DFT results

Calculations on Ca2MgIr4P3 (space group P-4m2) with r2SCAN meta-GGA yield an unscreened intraband plasma energy of 3.32 eV, a lowest principal unscreened plasma frequency of 3.24 eV, a lowest plasmon frequency of 19.33 eV, a solar absorptance α_s (opaque) of 47 %, a VLT (10 nm film) of 26 % and a width of the photon-energy range with hyperbolic dispersion of 0.00 eV.

Calculations on ScCu3Ge2 (space group C2/m) with r2SCAN meta-GGA yield an unscreened intraband plasma energy of 4.16 eV, a lowest principal unscreened plasma frequency of 2.93 eV, a lowest plasmon frequency of 16.05 eV, a LSPR quality factor −ε′/ε″ (λ = 633 nm) of 0.10, a solar absorptance α_s (opaque) of 42 % and a VLT (10 nm film) of 23 %.

Calculations on NiPdB (space group Fdd2) with r2SCAN meta-GGA yield an unscreened intraband plasma energy of 3.62 eV, a lowest principal unscreened plasma frequency of 3.26 eV, a lowest plasmon frequency of 9.74 eV, a LSPR quality factor −ε′/ε″ (λ = 633 nm) of 0.12, a solar absorptance α_s (opaque) of 42 % and a VLT (10 nm film) of 28 %.

Calculations on Pd6CuSn (space group P4/mmm) with r2SCAN meta-GGA yield an unscreened intraband plasma energy of 4.97 eV, a lowest principal unscreened plasma frequency of 4.80 eV, a LSPR quality factor −ε′/ε″ (λ = 633 nm) of 0.35, a solar absorptance α_s (opaque) of 34 %, a VLT (10 nm film) of 24 % and a width of the photon-energy range with hyperbolic dispersion of 0.00 eV.

Calculations on TiIrIn (space group C2/m) with r2SCAN meta-GGA yield an unscreened intraband plasma energy of 4.43 eV, a lowest principal unscreened plasma frequency of 3.88 eV, a lowest plasmon frequency of 13.84 eV, a solar absorptance α_s (opaque) of 44 %, a VLT (10 nm film) of 25 % and a width of the photon-energy range with hyperbolic dispersion of 0.00 eV.

Calculations on Bi2Ta3Se6 (space group P63/mcm) with r2SCAN+rVV10 yield an unscreened intraband plasma energy of 2.36 eV, a lowest plasmon frequency of 19.60 eV, a solar absorptance α_s (opaque) of 61 %, a VLT (10 nm film) of 40 %, a width of the photon-energy range with hyperbolic dispersion of 0.00 eV and a mean imaginary part of the interband dielectric function from 800 to 2500 nm of 9.7.

With r2SCAN meta-GGA, we obtain for Ru5Rh4 (space group I4/mmm) an unscreened intraband plasma energy of 6.44 eV, a lowest principal unscreened plasma frequency of 6.08 eV, a lowest plasmon frequency of 9.71 eV, a LSPR quality factor −ε′/ε″ (λ = 633 nm) of 0.79, a solar absorptance α_s (opaque) of 18 % and a VLT (10 nm film) of 7 %.

With r2SCAN meta-GGA, we obtain for Y3Ag2Ge4 (space group C2/m) an unscreened intraband plasma energy of 3.33 eV, a lowest principal unscreened plasma frequency of 2.22 eV, a lowest plasmon frequency of 14.39 eV, a solar absorptance α_s (opaque) of 47 %, a VLT (10 nm film) of 24 % and a width of the photon-energy range with hyperbolic dispersion of 0.00 eV.

With r2SCAN meta-GGA, we obtain for Zr3Cu3Zn8 (space group Immm) an unscreened intraband plasma energy of 3.47 eV, a lowest principal unscreened plasma frequency of 3.03 eV, a lowest plasmon frequency of 14.09 eV, a LSPR quality factor −ε′/ε″ (λ = 633 nm) of 0.21, a solar absorptance α_s (opaque) of 41 % and a VLT (10 nm film) of 29 %.

With r2SCAN meta-GGA, we obtain for Sr2CuAu3Al4 (space group P-4m2) an unscreened intraband plasma energy of 4.85 eV, a lowest principal unscreened plasma frequency of 3.50 eV, a lowest plasmon frequency of 10.56 eV, a LSPR quality factor −ε′/ε″ (λ = 633 nm) of 0.69, a solar absorptance α_s (opaque) of 30 % and a VLT (10 nm film) of 29 %.

With r2SCAN meta-GGA, we obtain for Zr3C2S (space group P6_3/mmc) an unscreened intraband plasma energy of 3.15 eV, a lowest principal unscreened plasma frequency of 2.44 eV, a lowest plasmon frequency of 20.50 eV, a LSPR quality factor −ε′/ε″ (λ = 633 nm) of 0.02, a solar absorptance α_s (opaque) of 49 % and a VLT (10 nm film) of 36 %.

Calculations on V3Cr2Rh (space group P4/mmm) with r2SCAN meta-GGA yield an unscreened intraband plasma energy of 3.63 eV, a lowest principal unscreened plasma frequency of 3.46 eV, a lowest plasmon frequency of 10.34 eV, a solar absorptance α_s (opaque) of 40 %, a VLT (10 nm film) of 13 % and a width of the photon-energy range with hyperbolic dispersion of 0.00 eV.

Calculations on ScZr3In4 (space group P4/mmm) with r2SCAN meta-GGA yield an unscreened intraband plasma energy of 4.43 eV, a lowest principal unscreened plasma frequency of 3.13 eV, a lowest plasmon frequency of 14.10 eV, a solar absorptance α_s (opaque) of 48 %, a VLT (10 nm film) of 28 % and a width of the photon-energy range with hyperbolic dispersion of 0.00 eV.

Calculations on CaAgGe2 (space group Pnma) with r2SCAN meta-GGA yield an unscreened intraband plasma energy of 3.33 eV, a lowest principal unscreened plasma frequency of 2.15 eV, a lowest plasmon frequency of 13.92 eV, a solar absorptance α_s (opaque) of 52 %, a VLT (10 nm film) of 29 % and a width of the photon-energy range with hyperbolic dispersion of 0.00 eV.

Calculations on AgAu5 (space group Cmmm) with r2SCAN meta-GGA yield an unscreened intraband plasma energy of 8.35 eV, a LSPR quality factor −ε′/ε″ (λ = 633 nm) of 7.0, a solar absorptance α_s (opaque) of 19 %, a VLT (10 nm film) of 63 %, a width of the photon-energy range with hyperbolic dispersion of 0.00 eV and a mean imaginary part of the interband dielectric function from 800 to 2500 nm of 8.5.

With r2SCAN meta-GGA, we obtain for Hf3CN2 (space group Immm) an unscreened intraband plasma energy of 7.19 eV, a lowest principal unscreened plasma frequency of 6.24 eV, a lowest plasmon frequency of 18.95 eV, a LSPR quality factor −ε′/ε″ (λ = 633 nm) of 3.3, a solar absorptance α_s (opaque) of 26 % and a VLT (10 nm film) of 72 %.

With r2SCAN meta-GGA, we obtain for Ni8PdS8 (space group Fm-3m) an unscreened intraband plasma energy of 3.43 eV, a lowest plasmon frequency of 4.02 eV, an above-plasmon transparency window width of 0.35 eV, a solar absorptance α_s (opaque) of 40 %, a VLT (10 nm film) of 28 % and a mean imaginary part of the interband dielectric function from 800 to 2500 nm of 21.

With r2SCAN meta-GGA, we obtain for Tb3Ir3Ga8 (space group Immm) an unscreened intraband plasma energy of 2.95 eV, a lowest principal unscreened plasma frequency of 2.17 eV, a lowest plasmon frequency of 14.57 eV, a solar absorptance α_s (opaque) of 46 %, a VLT (10 nm film) of 23 % and a width of the photon-energy range with hyperbolic dispersion of 0.00 eV.

Calculations on Ag2Au8Al3 (space group Cmmm) with r2SCAN meta-GGA yield an unscreened intraband plasma energy of 6.31 eV, a lowest principal unscreened plasma frequency of 5.63 eV, a LSPR quality factor −ε′/ε″ (λ = 633 nm) of 1.7, a solar absorptance α_s (opaque) of 22 %, a VLT (10 nm film) of 33 % and a width of the photon-energy range with hyperbolic dispersion of 0.00 eV.

With r2SCAN meta-GGA, we obtain for W5N6 (space group P6_3/mcm) an unscreened intraband plasma energy of 1.74 eV, a lowest plasmon frequency of 17.40 eV, a solar absorptance α_s (opaque) of 53 %, a VLT (10 nm film) of 24 %, a width of the photon-energy range with hyperbolic dispersion of 0.00 eV and a mean imaginary part of the interband dielectric function from 800 to 2500 nm of 16.

Calculations on W2FePt (space group I4/mmm) with r2SCAN meta-GGA yield an unscreened intraband plasma energy of 4.88 eV, a lowest principal unscreened plasma frequency of 3.27 eV, a lowest plasmon frequency of 15.06 eV, a LSPR quality factor −ε′/ε″ (λ = 633 nm) of 0.20, a solar absorptance α_s (opaque) of 35 % and a VLT (10 nm film) of 16 %.

With r2SCAN meta-GGA, we obtain for Y6In2C (space group Fm-3m) an unscreened intraband plasma energy of 2.15 eV, a lowest plasmon frequency of 12.90 eV, a LSPR quality factor −ε′/ε″ (λ = 633 nm) of 0.06, a solar absorptance α_s (opaque) of 50 %, a VLT (10 nm film) of 35 % and a mean imaginary part of the interband dielectric function from 800 to 2500 nm of 28.

Calculations on SrCa2GeN (space group P4/mmm) with r2SCAN meta-GGA yield an unscreened intraband plasma energy of 2.60 eV, a lowest principal unscreened plasma frequency of 1.50 eV, a lowest plasmon frequency of 10.51 eV, a solar absorptance α_s (opaque) of 67 %, a VLT (10 nm film) of 73 % and a width of the photon-energy range with hyperbolic dispersion of 0.00 eV.

With r2SCAN meta-GGA, we obtain for Li3Al2 (space group R-3m) an unscreened intraband plasma energy of 5.35 eV, a lowest principal unscreened plasma frequency of 5.20 eV, a lowest plasmon frequency of 1.19 eV, an above-plasmon transparency window width of 0.00 eV, a solar absorptance α_s (opaque) of 45 % and a VLT (10 nm film) of 15 %.